First-principles data

Crystal & Symmetry & Method & Result \\
\hline
Mn$_{2}$Fe(CN)$_{6}$ & P-31m & r2SCAN & heat of formation 0.0 eV atom⁻¹ \\
CaPtIn$_{2}$ & Cmcm & r2SCAN & TCR at room temperature 0.35 % per K; electrical resistivity at 77 K 2.9 uOhm cm; 8 nm wire resistivity at room temperature along the best of three axes 24 uOhm cm; current-weighted electron mean free path at room temperature 11 nm; τ$_{Drude}$ (300 K) 14 fs; electronic thermal conductivity from the Wiedemann–Franz law at room temperature 50 W/m·K \\
Ba$_{3}$B$_{2}$S$_{6}$ & C2/c & r²SCAN+rVV10 & first-neighbor distance r(B–S) 1.82 angstrom; first-neighbor distance r(Ba–S) 3.17 angstrom \\
CdC$_{4}$N$_{2}$H$_{4}$Cl$_{2}$ & C2/m & r²SCAN and r²SCAN+rVV10 & max. polar LO freq. 3193 cm-1 \\